Simulation summary

compound & system & functional & remark & initial-state ΔBE(O 1s) vs. the O mean in the defect-free film [eV] & O 1s binding energy shift in the initial-state approximation, relative to the same atom without the defect [eV] \\
\hline
melt-quenched amorphous InGaZnO$_{4}$ (quench rate 3 K/ps) & O atom (bonded to 1 In, 2 Ga and 1 Zn; 2.90 Å from the defect) at an O vacancy (charge +2; the missing O was bonded to 1 In, 1 Ga and 1 Zn; nearest metals Zn at 2.3 Å, Zn at 2.8 Å, Ga at 3.0 Å, Ga at 3.0 Å and In at 3.2 Å) & DFT (r2SCAN) & not checked against measurements; a learned potential made the glass; without the cell's charged background, about 0.2 eV higher per unit of positive charge; with the core hole its sign may differ & 0.44 & 0.15 \\